Simulation summary

cubic WPbO<sub>3</sub> [Pm-3m] / PET-MAD-S 1.6 (machine-learned potential) (remark: without LO-TO splitting) / highest Γ-point phonon frequency 563 cm^-1
trigonal La<sub>3</sub>GeS<sub>2</sub> [P-3m1] / hybrid DFT (HSE06) / heat of formation -1.89 eV atom⁻¹
tetragonal Ga<sub>4</sub>BAs<sub>5</sub> [I-4m2] / DFT (r2SCAN) / hole effective mass (harmonic mean over directions) 0.140 m_0
rhombohedral Bi<sub>2</sub>Cu<sub>4</sub>Ca [R-3m] / MACE-MPA-0 (machine-learned potential) (remark: without LO-TO splitting) / highest Γ-point phonon frequency 165 cm^-1
trigonal In<sub>3</sub>Pd<sub>2</sub> [P-3m1] / TASK / density of states N(E) averaged over approximately E<sub>F</sub> ± 0.2 eV 0.262 states/eV per atom
orthorhombic TiHfGe [Ima2] / PET-OMat-S (machine-learned potential) / transverse sound velocity v<sub>t</sub> of the polycrystalline aggregate 3.053 km/s / θ<sub>D</sub> from elastic constants 384.2 K
trigonal Nb<sub>2</sub>HfSrO<sub>8</sub> [P-3m1], fixed SrHfV<sub>2</sub>O<sub>8</sub> cell / r2SCAN+D3(BJ) (remark: without LO-TO splitting) / highest Γ-point phonon frequency 1051 cm^-1
hexagonal PbAuZr [P-6m2] / r2SCAN+SOC / heat of formation -0.22 eV atom⁻¹
rhombohedral CdMg<sub>2</sub>TeO<sub>6</sub> [R3] / DFT-PBEsol / C<sub>13</sub> 79.78 GPa / C<sub>33</sub> 212.2 GPa / C<sub>44</sub> 47.05 GPa / Poisson's ratio from the Hill-averaged bulk and shear moduli 0.316 / longitudinal acoustic velocity (polycrystalline average) 6.162 km/s / transverse sound velocity v<sub>t</sub> of the polycrystalline aggregate 3.193 km/s
tetragonal PdRuSc<sub>2</sub> [P4/mmm] / hybrid DFT (HSE06) (remark: without LO-TO splitting) / highest Γ-point phonon frequency 332 cm^-1
rhombohedral Al<sub>3</sub>Ga<sub>2</sub>Sb<sub>5</sub> [R3m], 4 GPa / DFT-PBEsol (remark: doubtful) / static dielectric constant κ 14.3
monoclinic Cd<sub>2</sub>BeSTe<sub>2</sub> [Cm] / DFT-PBEsol / electron effective mass m* 0.12 m_0
La5YAu4Ga2 [I4mm] / PET-OMat-S (machine-learned potential) / C<sub>44</sub> 21.31 GPa / Poisson's ratio from the Hill-averaged bulk and shear moduli 0.329 / longitudinal acoustic velocity (polycrystalline average) 3.223 km/s / transverse sound velocity v<sub>t</sub> of the polycrystalline aggregate 1.627 km/s / θ<sub>D</sub> from elastic constants 182.4 K
hexagonal indium sesquioxide (In<sub>2</sub>O<sub>3</sub>) [P6<sub>3</sub>/mmc], 4 GPa / mBEEF / calculated direct gap E<sub>g</sub>,dir 1.858 eV; vs lab value: In2O3 (cubic, Ia-3) at ambient pressure: band gap 2.8 eV (direct)
tetragonal Mo<sub>2</sub>SrSi<sub>2</sub>C [P4/mmm], shear strain of +1.2% between the [100] and [001] directions / hybrid DFT (HSE06) / calculated E<sub>gap</sub> 0.00 eV
LaSeCl [F-43m] / AM05 / median energy of optical excitations 5.564 eV
orthorhombic InRh<sub>2</sub>Y<sub>2</sub> [Immm] / PET-OMat-S (machine-learned potential) / bulk elastic modulus 98 GPa
Sr2OPo [P4/nmm] / GAM / lowest ω<sub>opt</sub>(Γ) (< 0 if imaginary) 38.15 cm^-1 / orientationally averaged electronic relative permittivity ε<sub>r</sub>,∞ 6.031 / isotropically averaged refractive index n(λ → ∞) 2.456 / birefringence (n<sub>e</sub> − n<sub>o</sub>) -0.176
tetragonal NbTiLa<sub>2</sub>Ge<sub>2</sub> [P-4m2], biaxially strained by +2% in the (001) plane / DFT (r2SCAN) / a 4.187 Å / cell length c 8.229 Å / theoretical density 6.491 g/cm³ / avg. NN distance r<sub>NN</sub> 2.884 Å / shortest center-to-vertex distance in the Nb coordination polyhedron 2.761 Å / maximum distance from Nb to its first-shell neighbors 2.961 Å
tetragonal SbSO [I4/mmm] / PET-MAD-S 1.6 (machine-learned potential) / V/N 17.5 Å^3/atom
orthorhombic AlGa<sub>4</sub>As<sub>2</sub>P<sub>3</sub> [Imm2] / DFT-PBEsol / bulk elastic modulus 79 GPa
TaOsRh2 [C2/m] / DFT (r2SCAN) / V/N 14.6 Å^3/atom
Bi3SbO2Te4 [Cm] / DFT (LDA) / electron effective mass m* 0.18 m_0
YRu [Pm-3m] / PET-OMAD-S (machine-learned potential) / bulk elastic modulus 111 GPa